compound; space group; method; result
Ca3Cu8Zn; R3m; r²SCAN; "partial DOS of Ca 3d states at E_F per eV and Ca atom 0.55; partial DOS of Cu 3d states at E_F per eV and Cu atom 0.11; partial DOS of Zn 3d states at E_F per eV and Zn atom 0.004"
La-Cu-In compound LaCu4In8; I4/mmm; r²SCAN; "partial DOS of La 5d states at E_F per eV and La atom 0.56; partial DOS of La 4f states at E_F per eV and La atom 0.20; partial DOS of Cu 3d states at E_F per eV and Cu atom 0.091; partial DOS of In 5s states at E_F per eV and In atom 0.12; partial DOS of In 5p states at E_F per eV and In atom 0.22"
Fe(PO4)F; C2/c; r2SCAN+U; "partial DOS of Fe 3d states at E_F per eV and Fe atom 0.12; partial DOS of P 3p states at E_F per eV and P atom 0.003; partial DOS of O 2p states at E_F per eV and O atom 0.39; partial DOS of F 2p states at E_F per eV and F atom 0.082"
Sc-Pt-Ag compound ScPtAg2; I4/mmm; r²SCAN; "partial DOS of Sc 3d states at E_F per eV and Sc atom 0.46; partial DOS of Pt 5d states at E_F per eV and Pt atom 0.11; partial DOS of Ag 4d states at E_F per eV and Ag atom 0.059"
Pt2CuB (platinum copper boride); Cmcm; r²SCAN; "partial DOS of Pt 5d states at E_F per eV and Pt atom 0.21; partial DOS of Cu 3d states at E_F per eV and Cu atom 0.12; partial DOS of B 2p states at E_F per eV and B atom 0.19"
La-Pd-Zn-Sn compound La2Pd3Zn4Sn; P-4m2; r²SCAN; "partial DOS of La 5d states at E_F per eV and La atom 1.06; partial DOS of La 4f states at E_F per eV and La atom 0.11; partial DOS of Pd 4d states at E_F per eV and Pd atom 0.17; partial DOS of Zn 3d states at E_F per eV and Zn atom 0.009; partial DOS of Sn 5s states at E_F per eV and Sn atom 0.046; partial DOS of Sn 5p states at E_F per eV and Sn atom 0.47"
Ca2CoPt3Ge4 (calcium cobalt platinum germanide); P-4m2; r²SCAN; "partial DOS of Ca 3d states at E_F per eV and Ca atom 0.32; partial DOS of Co 3d states at E_F per eV and Co atom 0.70; partial DOS of Pt 5d states at E_F per eV and Pt atom 0.25; partial DOS of Ge 4s states at E_F per eV and Ge atom 0.050; partial DOS of Ge 4p states at E_F per eV and Ge atom 0.36"
Ba-Mg-Au compound Ba12MgAu5; Immm; r²SCAN; "partial DOS of Ba 5d states at E_F per eV and Ba atom 0.95; partial DOS of Au 5d states at E_F per eV and Au atom 0.037"
V2Pd8Ga; C2/m; r²SCAN; "partial DOS of V 3d states at E_F per eV and V atom 1.74; partial DOS of Pd 4d states at E_F per eV and Pd atom 0.40; partial DOS of Ga 4s states at E_F per eV and Ga atom 0.10; partial DOS of Ga 4p states at E_F per eV and Ga atom 0.32"
La3Pt2Ag2Ge4 (lanthanum platinum silver germanide); Immm; r²SCAN; "partial DOS of La 5d states at E_F per eV and La atom 0.78; partial DOS of La 4f states at E_F per eV and La atom 0.10; partial DOS of Pt 5d states at E_F per eV and Pt atom 0.34; partial DOS of Ag 4d states at E_F per eV and Ag atom 0.10; partial DOS of Ge 4s states at E_F per eV and Ge atom 0.022; partial DOS of Ge 4p states at E_F per eV and Ge atom 0.58"
RbLiCmO3; Cmcm; r²SCAN; "Cm 6d PDOS at E_F (states/eV/Cm atom) 0.015; Cm 5f PDOS at E_F (states/eV/Cm atom) 0.60; partial DOS of O 2p states at E_F per eV and O atom 0.26"
ScZn2Al; Amm2; r²SCAN; "partial DOS of Sc 3d states at E_F per eV and Sc atom 1.09; partial DOS of Zn 3d states at E_F per eV and Zn atom 0.016; partial DOS of Al 3p states at E_F per eV and Al atom 0.34"
Y-Co-Pd compound Y2CoPd; P4/mmm; r²SCAN; "partial DOS of Y 4d states at E_F per eV and Y atom 0.49; partial DOS of Co 3d states at E_F per eV and Co atom 0.20; partial DOS of Pd 4d states at E_F per eV and Pd atom 0.10"
Ti3PtC (titanium platinum carbide); Imma; r²SCAN; "partial DOS of Ti 3d states at E_F per eV and Ti atom 0.45; partial DOS of Pt 5d states at E_F per eV and Pt atom 0.10; partial DOS of C 2p states at E_F per eV and C atom 0.043"
Zr-Rh-Sn compound Zr3Rh4Sn; Pm; r²SCAN; "partial DOS of Zr 4d states at E_F per eV and Zr atom 0.65; partial DOS of Rh 4d states at E_F per eV and Rh atom 0.29; partial DOS of Sn 5s states at E_F per eV and Sn atom 0.033; partial DOS of Sn 5p states at E_F per eV and Sn atom 0.29"
TlNiIO6; P312; r²SCAN; "partial DOS of Tl 6s states at E_F per eV and Tl atom 0.006; partial DOS of Tl 6p states at E_F per eV and Tl atom 0.003; partial DOS of Ni 3d states at E_F per eV and Ni atom 0.29; partial DOS of I 5p states at E_F per eV and I atom 0.002; partial DOS of O 2p states at E_F per eV and O atom 0.049"
TiTaB3; Cmcm; r²SCAN; "partial DOS of Ti 3d states at E_F per eV and Ti atom 0.30; partial DOS of Ta 5d states at E_F per eV and Ta atom 0.30; partial DOS of B 2p states at E_F per eV and B atom 0.038"
DyAgSi; P-62m; r²SCAN; "partial DOS of Dy 5d states at E_F per eV and Dy atom 0.23; partial DOS of Ag 4d states at E_F per eV and Ag atom 0.023; partial DOS of Si 3p states at E_F per eV and Si atom 0.11"
FrAg4Cl7; Immm; r2SCAN+rVV10; "partial DOS of Ag 4d states at E_F per eV and Ag atom 0.68; partial DOS of Cl 3p states at E_F per eV and Cl atom 0.55"
FeP3; Im-3; r²SCAN; "partial DOS of Fe 3d states at E_F per eV and Fe atom 0.40; partial DOS of P 3p states at E_F per eV and P atom 0.071"
Sc-Pt-Sn compound Sc4Pt3Sn; R-3m; r²SCAN; "partial DOS of Sc 3d states at E_F per eV and Sc atom 0.71; partial DOS of Pt 5d states at E_F per eV and Pt atom 0.19; partial DOS of Sn 5s states at E_F per eV and Sn atom 0.033; partial DOS of Sn 5p states at E_F per eV and Sn atom 0.19"
La-Rh-Cu compound LaRhCu4; Cmmm; r²SCAN; "partial DOS of La 5d states at E_F per eV and La atom 0.48; partial DOS of La 4f states at E_F per eV and La atom 0.054; partial DOS of Rh 4d states at E_F per eV and Rh atom 0.32; partial DOS of Cu 3d states at E_F per eV and Cu atom 0.067"
CeAl2AmO6 (cerium aluminum americium oxide); Imm2; r2SCAN+U; "partial DOS of Ce 5d states at E_F per eV and Ce atom 0.003; partial DOS of Ce 4f states at E_F per eV and Ce atom 1.99; partial DOS of Al 3p states at E_F per eV and Al atom 0.001; partial DOS of Am 6d states at E_F per eV and Am atom 0.016; partial DOS of Am 5f states at E_F per eV and Am atom 0.63; partial DOS of O 2p states at E_F per eV and O atom 0.015"
Cr-Co-Ni compound Cr2CoNi6; Fmmm; r²SCAN; "partial DOS of Cr 3d states at E_F per eV and Cr atom 1.14; partial DOS of Co 3d states at E_F per eV and Co atom 1.10; partial DOS of Ni 3d states at E_F per eV and Ni atom 0.83"
Sc2SbN; P4/nmm; r²SCAN; "partial DOS of Sc 3d states at E_F per eV and Sc atom 0.11; partial DOS of Sb 5s states at E_F per eV and Sb atom 0.002; partial DOS of Sb 5p states at E_F per eV and Sb atom 0.13; partial DOS of N 2p states at E_F per eV and N atom 0.032"
Ni-In-Sn compound Ni9In2Sn; P4/mmm; r²SCAN; "partial DOS of Ni 3d states at E_F per eV and Ni atom 0.89; partial DOS of In 5s states at E_F per eV and In atom 0.11; partial DOS of In 5p states at E_F per eV and In atom 0.16; partial DOS of Sn 5s states at E_F per eV and Sn atom 0.078; partial DOS of Sn 5p states at E_F per eV and Sn atom 0.20"
Sc-Rh-Cu-Ag compound Sc4RhCu2Ag; R-3m; r²SCAN; "partial DOS of Sc 3d states at E_F per eV and Sc atom 0.82; partial DOS of Rh 4d states at E_F per eV and Rh atom 0.27; partial DOS of Cu 3d states at E_F per eV and Cu atom 0.14; partial DOS of Ag 4d states at E_F per eV and Ag atom 0.073"
CuMnNbS4; Imma; r²SCAN; "partial DOS of Cu 3d states at E_F per eV and Cu atom 0.18; partial DOS of Mn 3d states at E_F per eV and Mn atom 0.37; partial DOS of Nb 4d states at E_F per eV and Nb atom 0.82; partial DOS of S 3p states at E_F per eV and S atom 0.24"
Rh3PdAl4; P4/mmm; r²SCAN; "partial DOS of Rh 4d states at E_F per eV and Rh atom 0.39; partial DOS of Pd 4d states at E_F per eV and Pd atom 0.27; partial DOS of Al 3p states at E_F per eV and Al atom 0.19"
LaMnGe2 (lanthanum manganese germanide); Cmcm; r²SCAN; "partial DOS of La 5d states at E_F per eV and La atom 0.43; partial DOS of La 4f states at E_F per eV and La atom 0.077; partial DOS of Mn 3d states at E_F per eV and Mn atom 0.37; partial DOS of Ge 4s states at E_F per eV and Ge atom 0.065; partial DOS of Ge 4p states at E_F per eV and Ge atom 0.19"
Sr6Zn2N; P21/c; r²SCAN; "partial DOS of Sr 4d states at E_F per eV and Sr atom 0.32; partial DOS of Zn 3d states at E_F per eV and Zn atom 0.002; partial DOS of N 2p states at E_F per eV and N atom 0.050"
Zr-Pt-Cu-In compound ZrPtCuIn; F-43m; r²SCAN; "partial DOS of Zr 4d states at E_F per eV and Zr atom 0.70; partial DOS of Pt 5d states at E_F per eV and Pt atom 0.17; partial DOS of Cu 3d states at E_F per eV and Cu atom 0.14; partial DOS of In 5s states at E_F per eV and In atom 0.011; partial DOS of In 5p states at E_F per eV and In atom 0.23"